## chlorine atom adsorbed on Al-terminated θ-CuAl₂(001) precovered with H at 19.2 per nm², 1.46 nm² surface supercell
rev-vdW-DF2 results
remark: the surface itself rearranges
shortest adsorbate-to-substrate Cl–Al bond distance: 2.16 Å